When a (100)-oriented Al4CuRh surface in I422 (9.0-Å-thick slab) is calculated with PBEsol, the WF is 4.34 eV.
When a (010)-oriented ordered Hf0.5Ti0.5Si surface in P21/m (7.4-Å-thick slab) is calculated with optB86b-vdW, the WF is 3.96 eV.
We ran PBE on a (100)-oriented MoW2Si6 surface in Fmmm (4.6-Å-thick slab) and found that its WF is 4.56 eV.
When the (100) surface of WP2 in C2/m (7.4 Å film) is calculated with vdW-DF2, the WF is 4.70 eV.